First-principles data

crystal & symmetry & case & method & remark & result \\
\hline
Cd6S5Se & P3m1 & neutral cadmium vacancy defect (v_Cd) (site 6 of 6), 36-atom supercell, referenced to the pure elements & MACE-MPA-0 (machine-learned potential) & - & formation energy E_f 2.7 eV \\
CoB & Pnma & (001) surface, 7.8 Å film & revPBE & doubtful: it includes the strain energy of another functional's geometry & specific surface energy 3.3 J/m^2 \\